crystal  symmetry  system  functional  remark  result
(11-20) Ba$_{2}$Pd$_{6}$CuP surface  #166  thickness t = 13.6 Å  r2SCAN  -  mean distance to the nearest neighbour 2.497 Å; distance between the film's outermost nuclei 12.70 Å; shortest distance between two atoms 2.263 Å
Sr$_{2}$TaNO$_{3}$  #63  -  mBEEF  doubtful: it includes the strain energy of another functional's geometry  formation energy -2.74 eV per atom
A15 Nb$_{3}$Au  -  substitutional bismuth impurity at the niobium site, 1 out of 24  HSE06  -  density of states within about 0.4 eV of the Fermi level 0.829 states/eV per atom
Ba$_{3}$InS$_{4}$Cl  #140  -  RS-DDH  -  theoretical widest gap near the Fermi level 4.296 eV; theoretical gap between filled and empty levels 4.296 eV